| compound | space group | case | method | remark | result |
|---|---|---|---|---|---|
| wurtzite zinc(II) oxide | P6_3mc, hexagonal | defect pair of a vacancy on the O sublattice and N substituting for O (VO–NO), charge 0, spin 1/2, about Cs symmetry, nucleus: Zn with 3 O at 1.93 to 1.98 Å, 3.37 Å from the atom with the most spin | HSE | this charge is never the stable one; the isotropic part lacks core polarization | a_iso(⁶⁷Zn) 60.4 MHz; ⁶⁷Zn anisotropic hyperfine constant b (A∥ = a + 2b) 4.72 MHz |
| cubic PtAl₂ | Fm3̄m, cubic | substitutional Cl on the Al site | RPBE + defect scattering theory | not checked against measurements; spin-orbit coupling would change it | Δρ0/c in the dilute limit 11.5 μΩ cm per at.% |